Computed values

Formula	System	Theory	Remark	Result
CN adsorbed on Ni-terminated δ-Ni2Si(100) (axes b < a < c) precovered with 7.6 Si per nm²	1.05 nm² cell	rev-vdW-DF2	-	shortest C–Ni bond length between adsorbate and surface 1.90 Å; shortest C–Si bond length between adsorbate and surface 1.92 Å; shortest N–Si bond length between adsorbate and surface 1.88 Å; d_C–N of the adsorbed species 1.25 Å
adsorbed CH3 on NiAl(110) (mixed Al/Ni termination, 22.4 Ni/nm² preadsorbed)	0.94 nm² cell	rev-vdW-DF2	the surface itself rearranges; the program warned about an electronic state; the layer rearranges into a lower form than its reference	shortest C–Ni bond length between adsorbate and surface 2.00 Å; longest C–H bond in the adsorbed species 1.12 Å